{"formula": "MgMnSe2", "sg": "P222_1, orthorhombic", "xc": "r2SCAN meta-GGA", "calculated band gap [eV]": 1.90}
{"formula": "3C-SiC", "sg": "F-43m", "xc": "r²SCAN+rVV10", "calculated band gap [eV]": 1.68, "measured": "band gap 2.2 eV (3C, bulk)"}
{"formula": "Na3NbO4 (trisodium niobate)", "sg": "C2/m, monoclinic", "xc": "HSE06 hybrid DFT", "calculated band gap [eV]": 5.67}
{"formula": "Hg2MoO5", "sg": "P-1, triclinic", "xc": "HSE06 hybrid DFT", "calculated band gap [eV]": 3.02}